Formula & Symmetry & Case & Functional & Remark & Result \\
\hline
VOBr2 & Immm & - & rVV10 & - & magnetic moment 0.25 μB per atom \\
ordered Cd₀.₅Hg₀.₅Se₀.₂₅Te₀.₁₂₅S₀.₆₂₅ & Cm, #8 & - & Stillinger-Weber (force field) & - & volume per atom 26.7 Å3/atom \\
CaCuSn(101̄0) surface & P6̄2m, #189 & film thickness 19.1 Å & optB88-vdW & doubtful: it includes the strain energy of another functional's geometry & γ_surf 1.13 J m⁻² \\
ordered In₂.₅Ga₀.₅S₄ & I4̄, #82 & Gaᵢ⁰, periodic cell with 28 atoms & HSE06 & - & density of states within about 0.4 eV of the Fermi energy 0.133 states/eV per atom \\